First-principles data

| Compound | Symmetry | Functional | Lowest optical-branch frequency at the BZ center (negative for an imaginary mode) [1/cm] |
|---|---|---|---|
| BaSr2Nb3O9 | P4/mmm | SevenNet-0 (machine-learned potential) | 56.85 |